DFT results

ωB97M-V//ωB97X-D3(BJ) predicts that the gas-phase dissociative electron attachment e⁻ + BPhCl2 → BCl2⁻ + Ph (remark: not checked against measurements) has an E_th (thermochemical, 0 K) of 3.76 eV.
B2GP-PLYP-D3(BJ)//ωB97X-D3(BJ) predicts that the gas-phase ion-pair formation e⁻ + Pt(CO)2(NCMe) → Pt(CO)(NCMe)⁻ (rearranged) + CO⁺ + e⁻ (NCMe: acetonitrile) (remark: not checked against measurements) has an E_th (thermochemical, 0 K) of 14.25 eV.
ωB97M-V//ωB97X-D3(BJ) predicts that the gas-phase dissociative ionization e⁻ + Bi(NMe2)3 → Bi(NMe2)2 + NMe2⁺ (rearranged) + 2 e⁻ (remark: not checked against measurements) has an E_th (thermochemical, 0 K) of 7.68 eV.
PBE0-D3(BJ)//ωB97X-D3(BJ) predicts that the gas-phase dissociative electron attachment e⁻ + Zr(NMe2)3(O2CH) → Zr(NMe2)3 + O2CH⁻ (remark: not checked against measurements) has an E_th (thermochemical, 0 K) of 2.12 eV.